Calculated properties

Task: estimate the HSE06 hybrid DFT result for Li₂GeI₄ (C2/m).
Answer: calculated minimum direct band gap 2.817 eV

Task: estimate the DFT (PBEsol) result for IrPt₃Rh₄ (R3̄m) (under 1.5 GPa).
Answer: N(E) within ~0.2 eV of EF 1.485 states/eV per atom

Q: What does r²SCAN+rVV10 give for MgHfIrIn (F4̄3m)?
A: The volume is 18 Å^3/atom.

Q: What does HSE06 hybrid DFT give for Ge₂MgSe₂Te (Immm)?
A: The calculated minimum direct band gap is 1.315 eV and the harmonic mean of the directional hole effective masses is 0.117 m₀.

Q: What does DFT (PBEsol) give for W5Mo4 (I4/mmm) (at 5 GPa)?
A: The N(E) within ~0.2 eV of EF is 0.512 states/eV per atom.

Q: What does DFT (PBEsol) give for Sc₃InGaN₅ (R3m)?
A: The harmonic mean of the directional hole effective masses is 0.586 m₀, the arithmetic mean of the Voigt and Reuss shear moduli is 111.0 GPa, the E_VRH is 282.7 GPa, the elastic stiffness c11 is 398.4 GPa and the elastic stiffness c12 is 132.1 GPa.

Q: What does HSE06 hybrid DFT give for La₂NiZn (Amm2)?
A: The N(E) within ~0.2 eV of EF is 0.717 states/eV per atom and the average Fermi velocity is 2.551 10⁵ m/s.

Task: estimate the r2SCAN meta-GGA result for D022 NbPd₃ (I4/mmm) (+5.4% shear deformation between [110] and [001]).
Answer: lowest Γ-point phonon frequency excluding acoustic modes (imaginary reported as negative) 135.1 1/cm

Q: What does PET-OMat-S (machine-learned potential) give for ZrNbAs2 (P-6m2)?
A: The arithmetic mean of the Voigt and Reuss shear moduli is 59.19 GPa, the E_VRH is 153.9 GPa, the elastic stiffness c11 is 171.9 GPa, the elastic stiffness c12 is 87.67 GPa, the elastic stiffness c13 is 114.1 GPa and the elastic stiffness c33 is 190.8 GPa.

Q: What does DFT (PBEsol) give for NbMo6 (R-3m)?
A: The N(E) within ~0.2 eV of EF is 0.518 states/eV per atom, the arithmetic mean of the Voigt and Reuss shear moduli is 122.3 GPa, the E_VRH is 318.3 GPa, the elastic stiffness c11 is 421.5 GPa, the elastic stiffness c12 is 177.0 GPa and the elastic stiffness c13 is 200.3 GPa.

Task: estimate the DFT (PBEsol) result for NaLi₂AsBr₆ (R3̄).
Answer: volume 27 Å^3/atom

Q: What does r2SCAN meta-GGA give for Au₃Ag₂ (Immm)?
A: The heat of formation is -0.1 eV per atom.

Task: estimate the r2SCAN meta-GGA result for In₂AlP₂As (I4̄m2).
Answer: electron effective mass m* 0.11 m₀

Q: What does DFT (PBEsol) give for Y₄GaN₅ (Immm)?
A: The calculated minimum direct band gap is 0.840 eV.

Q: What does DFT-LDA give for HfWS₂Te₂ (P6̄m2)?
A: The heat of formation is -0.8 eV per atom.

Q: What does HSE06@PBE give for LiZnSb (F-43m)?
A: The calculated bandgap is 1.4 eV.

Task: estimate the DFT (PBEsol) result for A15 V₃Au (-1.2% isotropic strain within the (001) plane).
Answer: lowest Γ-point phonon frequency excluding acoustic modes (imaginary reported as negative) 76.54 1/cm

Task: estimate the DFT (PBEsol) result for Au2CrO2 (P-3m1) (+1% biaxial strain in the (0001) plane) (remark: without LO-TO splitting).
Answer: top zone-centre optical mode 551 1/cm

Q: What does rVV10 give for NbMo₃Se₂Te₆ (P3m1)?
A: The magnetic moment per atom is 0.0 μB per atom.

Q: What does r2SCAN meta-GGA give for Cu2Ag3 (Immm) (remark: without LO-TO splitting)?
A: The top zone-centre optical mode is 189 1/cm.

Q: What does vdW-DF3-opt1 give for half-Heusler ZrRhBi?
A: The volume is 22 Å^3/atom.

Q: What does r2SCAN meta-GGA give for ZrSnO₄ (C2/c)?
A: The theoretical density is 6.591 g cm⁻³, the mean nearest-neighbour (NN) spacing is 2.033 Å, the length of lattice vector a is 6.858 Å, the lattice constant b is 10.61 Å, the lattice parameter c is 5.069 Å and the β (conventional cell) is 131.6 °.

Task: estimate the HSE06 hybrid DFT result for RbIF (I4/mmm).
Answer: calculated minimum direct band gap 2.744 eV

Task: estimate the optB88-vdW result for Hf₂NSe (R3m).
Answer: heat of formation -1.4 eV per atom